DFT results

When WZ aluminium arsenide is calculated with MS2, the lowest zone-centre optic mode frequency (negative when imaginary) is 73.68 cm-1.

We ran SevenNet-l3i5 (machine-learned potential) on FeCoNi6 [P4/mmm] and found that its lowest zone-centre optic mode frequency (negative when imaginary) is 145.3 cm-1.

When R8 elemental silicon ((0001) plane strained biaxially by +2%, remaining dimensions unchanged) is calculated with SCC-DFTB (tight binding), the lowest zone-centre optic mode frequency (negative when imaginary) is 140.3 cm-1.

We ran DFT-LDA on 3R-copper indium oxide and found that its lowest zone-centre optic mode frequency (negative when imaginary) is 128.6 cm-1.